Crystal  Case  Functional  Remark  Result
O vacancy with added 2 H near the interface of amorphous Al2O3 on ZnO(11-20)  depth in a-Al₂O₃ = 0.5 Å, relative to interface 1  r²SCAN  one site in one model; a lower structure may be missing; not checked against measurements  energy change upon passivation, with atoms supplied by or released as H₂ molecules and the Fermi energy at the center of the ZnO bandgap (negative when exothermic) -0.71 eV
a Ga vacancy with added 3 H near the interface of amorphous Al2O3 on amorphous InGaZnO4  2.2 Å into the amorphous InGaZnO4 from interface 1  HSE  one site in one model; includes a wider rearrangement of the stack; not checked against measurements  reaction energy for defect passivation using H₂ molecules as source or sink of atoms, Fermi level at the middle of the amorphous InGaZnO₄ band gap (exothermic negative) -6.30 eV
missing In atom with 2 H atoms added, near the boundary of amorphous HfO₂ on amorphous In₂O₃  depth in a-In₂O₃ = 3.0 Å, relative to interface 1  HSE  one site in one model; includes a wider rearrangement of the stack; not checked against measurements  reaction energy for defect passivation using H₂ molecules as source or sink of atoms, Fermi level at the middle of the amorphous In₂O₃ band gap (exothermic negative) -4.60 eV
oxygen vacancy with incorporated hydrogen near the interface between amorphous HfO₂ and the amorphous Al₂O₃ beneath it  depth in a-HfO₂ = 0.9 Å, relative to interface 1  HSE  one site in one model; the defect moves or rebonds away from this site; a lower structure may be missing; the passivant doesn't stay bonded at the defect; includes a wider rearrangement of the stack; not checked against measurements  reaction energy for defect passivation using H₂ molecules as source or sink of atoms, Fermi level at the middle of the amorphous HfO₂ band gap (exothermic negative) -0.28 eV
C on As's site with added H near the interface of Al2O3 on As-terminated In0.5Ga0.5As(001)  at a depth of 3.8 Å in In₀.₅Ga₀.₅As, measured from interface 1 between its upper As-terminated (001) face and Al₂O₃  HISS  one site in one model; not checked against measurements  energy change upon passivation, with atoms supplied by or released as H₂ molecules and the Fermi energy at the center of the In₀.₅Ga₀.₅As bandgap (negative when exothermic) -1.04 eV
carbon on the oxygen site with added hydrogen near the interface of a-Al₂O₃ on a-InGaZn₄O₇  depth in a-Al₂O₃ = 0.3 Å, relative to interface 1  HISS  one site in one model; includes a wider rearrangement of the stack; its depth differs with its charge; the passivant doesn't stay bonded at the defect; a nearby site is lower; a lower state of another sort isn't counted; an unsure charge correction; not checked against measurements  reaction energy for defect passivation using H₂ molecules as source or sink of atoms, Fermi level at the middle of the amorphous InGaZn₄O₇ band gap (exothermic negative) -1.31 eV
an O vacancy with added 2 H near the interface of monoclinic HfO2(001) on amorphous SiO2  0.7 Å into the monoclinic HfO2 from interface 1  r²SCAN  one site in one model; not checked against measurements  passivation reaction energy (negative if exothermic) exchanging atoms with H2 molecules (Fermi level at mid-gap of monoclinic HfO2) -0.31 eV
•N≡Si2Al dangling bond with an added H, near the interface of Si₃N₄ on polar-face Al₀.₂₅Ga₀.₇₅N  1.1 Å into a-Si₃N₄ from interface 1, where Si₃N₄ meets the metal-polar (0001) face of Al₀.₂₅Ga₀.₇₅N  HSE  one site in one model; a lower structure may be missing; not checked against measurements  energy change upon passivation, with atoms supplied by or released as H₂ molecules and the Fermi energy at the center of the Al₀.₂₅Ga₀.₇₅N bandgap (negative when exothermic) -1.48 eV
a Si vacancy with added 2 H near the interface of SiO2 on Si0.75Ge0.25(001) strained to Si  3.5 Å into the Si0.75Ge0.25 from interface 1  r²SCAN  one site in one model; a nearby site is lower; a lower state of another sort isn't counted; includes a wider rearrangement of the stack; not checked against measurements  energy change upon passivation, with atoms supplied by or released as H₂ molecules and the Fermi energy at the center of the Si₀.₇₅Ge₀.₂₅ bandgap (negative when exothermic) -1.41 eV
O vacancy with 2 added H near the a-SiO₂/a-InGaZnO₄ interface (model 2)  depth in a-InGaZnO₄ = 3.2 Å, relative to interface 1  r²SCAN  one site in one model; the defect moves or rebonds away from this site; a lower state of another sort isn't counted; an unsure charge correction; a lower structure may be missing; the passivant doesn't stay bonded at the defect; not checked against measurements  reaction energy for defect passivation using H₂ molecules as source or sink of atoms, Fermi level at the middle of the amorphous InGaZnO₄ band gap (exothermic negative) -2.57 eV
(V_O + 2H) defect near the interface of Al₂O₃ with the GaN(0001) substrate  amorphous Al₂O₃ on GaN(0001) (Ga face), interface no. 1, 4.8 Å from the interface into the Al₂O₃  r²SCAN  one site in one model; a lower state of another sort isn't counted; a lower structure may be missing; not checked against measurements  energy change upon passivation, with atoms supplied by or released as H₂ molecules and the Fermi energy at the center of the GaN bandgap (negative when exothermic) -1.33 eV
O vacancy with added 2 H near the interface of SiO2 on Si0.5Ge0.5(001) strained to Si  located in Si₀.₅Ge₀.₅, interface 1 at a distance of 0.3 Å  r²SCAN  one site in one model; not checked against measurements  energy change upon passivation, with atoms supplied by or released as H₂ molecules and the Fermi energy at the center of the Si₀.₅Ge₀.₅ bandgap (negative when exothermic) -0.47 eV
a Si dangling bond (backed by three N) with added H near the interface of Si3N4 on GaN(1-100)  5.0 Å into the amorphous Si3N4 from interface 2  r²SCAN  one site in one model; a lower structure may be missing; a form with H as a separate proton is probably lower; not checked against measurements  energy change upon passivation, with atoms supplied by or released as H₂ molecules and the Fermi energy at the center of the GaN bandgap (negative when exothermic) 0.27 eV
(V_S + 2H) defect near the interface of amorphous Al₂O₃ with a MoS₂ monolayer  1.5 Å inside the MoS₂ monolayer, measured from interface 1  HISS  one site in one model; not checked against measurements  ΔE of passivation with a H₂ molecular reference at E_F = E_midgap(1L MoS₂), negative = exothermic -2.10 eV
N on Si's site with added H near the interface of Si2N2O on Si(001)  3.9 Å into the Si from interface 1  HISS  one site in one model; an unsure charge correction; not checked against measurements  energy of the passivation reaction with respect to free H₂ molecules, for a Fermi level at the center of the Si bandgap (negative values exothermic) -2.32 eV
P on Si's site with added H near the interface of HfO2/SiO2 on Si(001)  2.1 Å deep in Si, interface 1, top SiO₂/Si(001) interface  HISS  one site in one model; includes a wider rearrangement of the stack; not checked against measurements  energy of the passivation reaction with respect to free H₂ molecules, for a Fermi level at the center of the Si bandgap (negative values exothermic) -0.80 eV
Si dangling bond (backed by three O) with added H near the interface of SiO2 on Si(001) under 1.5% biaxial tension  depth in a-SiO₂ = 3.6 Å, relative to interface 2  r²SCAN  one site in one model; a lower structure may be missing; the same calculation in HSE06 missed its lab check  energy of the passivation reaction with respect to free H₂ molecules, for a Fermi level at the center of the Si bandgap (negative values exothermic) -1.89 eV
germanium dangling bond back-bonded to three O atoms with an H atom added, near the interface of GeO₂ on germanium(001)  depth in a-GeO₂ = 3.6 Å, relative to interface 2  HISS  one site in one model; a nearby site is lower; a lower state of another sort isn't counted; a lower structure may be missing; not checked against measurements  energy of the passivation reaction with respect to free H₂ molecules, for a Fermi level at the center of the Ge bandgap (negative values exothermic) -1.43 eV
near-interface S–H complex (S on the Si site) in Si₄O₅N₂/Si(001)  z = 2.9 Å into Si, with z = 0 at interface 1  HISS  one site in one model; not checked against measurements  energy of the passivation reaction with respect to free H₂ molecules, for a Fermi level at the center of the Si bandgap (negative values exothermic) -0.81 eV
Al on Ga's site with added H near the interface of amorphous Al2O3 on β-Ga2O3(-201)  2.3 Å into the β-Ga2O3 from interface 1  HISS  one site in one model; its depth differs with its charge; not checked against measurements  passivation reaction energy (negative if exothermic) exchanging atoms with H2 molecules (Fermi level at mid-gap of β-Ga2O3) -1.07 eV